DFT results

Compound & Case & Functional & Remark & Result \\
\hline
surface decomposition of AlH(CH$_3$)I* to AlH(CH$_3$)* + I* on the Al termination of θ-CuAl$_2$(001) & - & rev-vdW-DF2 & this method puts whole depositions too far uphill & energy of reaction with all species adsorbed separately 0.06 eV \\
surface reaction SiCl* + H* → HCl* + Si* on the Co(0001) surface & - & rev-vdW-DF2 & not checked against measurements & energy of reaction with all species adsorbed separately 1.73 eV \\
FSG (SiOF) with 7 at.% F (modeled as Si$_{36}$F$_8$O$_{68}$) & reaction Si-F + NH3 → Si-NH2 + HF of one molecule with one Si-F bond, typical-bond average, N = 3 & r2SCAN+rVV10 & this method missed its lab check on reaction energies; the glass is a bond-switching model & net reaction energy (zero at infinitely separated molecule and glass, byproduct evolved as free gas, exothermic negative) 0.78 eV \\
Ir(cyclo-C(CH$_2$)CHCHCHCH)* → Ir* + cyclo-C(CH$_2$)CHCHCHCH* on Ir(111) & - & optB88-vdW//rev-vdW-DF2 & this method puts whole depositions too far uphill & energy of reaction with all species adsorbed separately 0.14 eV \\
amorphous Si$_3$N$_4$ with 4.3×10¹⁴ cm⁻² NH$_2$ and 4.3×10¹⁴ cm⁻² NH & reaction [C2H3O2]* + WF6 → F* + [C2H3O2]WF5 at a full inhibitor layer of acetic acid (bound by AcOH + NH2* → C2H3O2* + NH3; 4.3 per nm²), less one molecule per cell,, simulation cell cross-section 1.16 nm² & HSE06-D3(BJ)//r2SCAN+rVV10 & not checked against measurements; its edge-sharing tetrahedra may be unusually reactive; one patch of a glass that a learned potential made; the by-product is still bonded; the slab has a lower form & ΔE (separated reactants → intermediate with by-product still attached) -0.74 eV \\
a-HfO$_2$ & reaction Hf-O + NH3 → Hf-NH2 + H-O of one molecule with one Hf-O bond, bond selected as typical, Hf–O distance 2.25 Å, first shell of 6 O for the attacked Hf and 3 Hf for the leaving O, Hf–O–Hf angles involving the bond 106°, 140° & PBE0-D3(BJ) on r2SCAN+rVV10 geometries & the same calculation in r2SCAN+rVV10 missed its lab check on reaction energies; a learned potential made the glass; other bonds change too; the search is unsure in glasses with a metal; the attacked bond doesn't fully break & ΔE$_{rxn}$ (vs. free molecule + empty glass, negative = favourable) 1.14 eV \\
reaction SiH2N(C(CH3)(NCH(CH3)2))(CH(CH3)2)* → iPr-amd* + SiH2* on Ni/Si-terminated NiSi(010) (axes b < a < c) & iPr-amd: N,N'-diisopropylacetamidinate & rev-vdW-DF2 & not checked against measurements & energy of reaction with all species adsorbed separately -0.57 eV \\
cyclo[C(CH$_2$CH$_3$)CH$_2$CH$_2$CH$_2$CH]* + * → cyclo[C(CH$_2$CH$_3$)CH$_2$CH$_2$CHCH]* + H* over Ru(10-15) & - & r2SCAN+rVV10//rev-vdW-DF2 & not checked against measurements & energy of reaction with all species adsorbed separately -0.46 eV \\
step in which adsorbed NbI$_5$ and adsorbed SiI$_3$ react to give adsorbed NbI$_4$ and adsorbed SiI$_4$ on Si-terminated NbSi$_2$(10-12) & - & rev-vdW-DF2 & this method puts whole depositions too far uphill; the surface itself rearranges & energy of reaction with all species adsorbed separately 0.24 eV \\
dissociation of adsorbed CH$_3$I into adsorbed CH$_3$ and I on the Al/Ni-terminated NiAl(110) surface & - & RPBE//rev-vdW-DF2 & not checked against measurements & energy of reaction with all species adsorbed separately -0.69 eV \\
elementary step CH$_3$Cl* + * → CH$_3$* + Cl* on RuAl(100) with Al termination & - & r2SCAN+rVV10//rev-vdW-DF2 & not checked against measurements & energy of reaction with all species adsorbed separately -2.25 eV \\
elementary step Al(CH$_3$)$_3$I* + * → Al(CH$_3$)$_3$* + I* on Al$_3$Ti(110) with Al termination & - & RPBE//rev-vdW-DF2 & this method puts whole depositions too far uphill & energy of reaction with all species adsorbed separately -0.14 eV \\
the reaction CH3CCH* → CH3CC* + H* on Si-terminated PtSi(011) (axes b < a < c) & - & r2SCAN+rVV10//rev-vdW-DF2 & not checked against measurements & energy of reaction with all species adsorbed separately 0.44 eV \\
step in which adsorbed Ta(CH$_3$)$_3$Cl$_2$ and adsorbed Al(CH$_3$)$_2$ react to give adsorbed Ta(CH$_3$)$_3$Cl and adsorbed Al(CH$_3$)$_2$Cl on Al-terminated Al$_3$Ta(110) & - & optB88-vdW//rev-vdW-DF2 & this method puts whole depositions too far uphill; an adsorbed state has a lower form, perhaps behind a barrier & energy of reaction with all species adsorbed separately -2.05 eV \\
bare W(110) surface & reaction SiMe(NMe2)3 → C7H20N3Si* + H* (by C-H scission; SiMe(NMe2)3 = tris(dimethylamino)(methyl)silane), simulation cell cross-section 1.13 nm² & RPBE//r2SCAN+rVV10 & not checked against measurements & adsorbed-product state energy with respect to the isolated reactants (with annealing of the surface) 0.14 eV \\
the reaction Ti(C6H6)2* → Ti(C6H6)* + C6H6* on Si-terminated C54-TiSi2(111) precovered with 17.6 Si per nm² & 1.82 nm² cell & RPBE//rev-vdW-DF2 & this method puts whole depositions too far uphill; the surface itself rearranges; the layer rearranges into a lower form than its reference; an adsorbed state may be short-lived; the layer is metastable & energy of reaction with all species adsorbed separately -1.27 eV \\
cleavage of adsorbed cyclo[CH(SiH$_3$)CHCHCHCH] into adsorbed cyclopentadienyl and adsorbed SiH$_3$ on the mixed Co/Si-terminated CoSi$_2$(110) surface & - & r2SCAN+rVV10//rev-vdW-DF2 & not checked against measurements & energy of reaction with all species adsorbed separately -0.84 eV \\
amorphous TiO2 with 4.1 OH per nm² & reaction [C6H6N]* + Ru(tmm)(CO)3 → [C6H6N]Ru(tmm)(CO)2* + CO (Ru(tmm)(CO)3 = tricarbonyl(trimethylenemethane)ruthenium) at a full inhibitor layer of aniline (bound by aniline + OH* → C6H6N* + H2O; 2.7 per nm²), 1.46 nm² cell & HSE06-D3(BJ)//r2SCAN+rVV10 & not checked against measurements; one patch of a glass that a learned potential made & energy change of reaction from isolated reactants to adsorbed products -0.20 eV \\
conversion of TaNI$_4$* + H* to TaNI$_3$* + HI* on the N termination of ε-TaN(10-11) & - & r2SCAN+rVV10//rev-vdW-DF2 & this method puts whole depositions too far uphill & energy of reaction with all species adsorbed separately 1.35 eV \\
SiHF$_3$* dissociation to SiF$_3$* + H* over the hexagonal MoSi$_2$(10-11) surface with Si termination & - & rev-vdW-DF2 & not checked against measurements & energy of reaction with all species adsorbed separately -0.73 eV \\
Mo(C$_6$H$_6$)$_2$* → Mo(C$_6$H$_6$)* + C$_6$H$_6$* on Mo(321) & - & optB88-vdW//rev-vdW-DF2 & this method puts whole depositions too far uphill & energy of reaction with all species adsorbed separately -1.16 eV \\
non-crystalline SiCN hydrogenated to 39 at.% H (cell formula Si$_{36}$N$_{22}$C$_{28}$H$_{54}$) & reaction Si-C + HBr → Si-Br + H-C of one molecule with one Si-C bond, for one 1.92 Å Si–C bond selected for low transition-state energy, attacked Si coordinated by 2 N and 2 C, leaving C by 1 H and 3 Si, at 93°, 102° and 146° to the breaking bond & PBE0-D3(BJ) on r2SCAN+rVV10 geometries & the same calculation in r2SCAN+rVV10 missed its lab check on reaction energies; the glass is a bond-switching model & ΔE$_{rxn}$ (vs. free molecule + empty glass, negative = favourable) -1.15 eV \\
reaction NH* + O* → OH* + N* on Si-terminated ZrSi2(021) (axes c < a < b) & - & optB88-vdW//rev-vdW-DF2 & not checked against measurements & energy of reaction with all species adsorbed separately 0.75 eV \\
the reaction Sc(CH3NC(CH3)NCH2)* → Sc* + CH3NC(CH3)NCH2* on Al/Sc-terminated Al3Sc(111) & - & RPBE//rev-vdW-DF2 & this method puts whole depositions too far uphill & energy of reaction with all species adsorbed separately 1.03 eV \\